Calculated properties

thiospinel MgTi₂S₄ by PBE => density 2.97 g/cm³, energy above competing phases 91 meV/atom, cohesive energy 4.82 eV/atom, states at Fermi level 0.70 per eV per atom
LiTaNi₂Sb₂ (space group I-42d) by r2SCAN => density 8.79 g/cm³, energy above competing phases -80 meV/atom, cohesive energy 4.48 eV/atom
LiHg₂InTe₄ (space group I-42m) by r²SCAN+rVV10 => density 6.38 g/cm³, energy above competing phases 4 meV/atom, cohesive energy 2.42 eV/atom
MgBe₂P₂ (space group P-3m1) by LAK => density 2.43 g/cm³